Computed values

Q: What does PBEsol give for trigonal LaY3O6 (lanthanum yttrium oxide) in P3m1, trigonal?
A: The cell volume per atom is 13.9 Å^3/atom.

Q: What does PBE give for orthorhombic Ag5Cl3IBr in Imm2, orthorhombic?
A: The calculated energy gap is 0.71 eV.

Task: estimate the PET-OMat-S (machine-learned potential) result for monoclinic MnCdV2O7 (manganese cadmium vanadium oxide) in C2, monoclinic (remark: not the ground state).
Answer: transverse wave speed cT in a polycrystalline solid 2.505 km/s and Debye temperature (elastic) 347.0 K

Q: What does HSE06@PBE give for the (100) face of tetragonal GaAlP2 (gallium aluminum phosphide) in P-4m2, tetragonal (thickness t = 13.4 Å)?
A: The CBM depth below vacuum is 4.32 eV.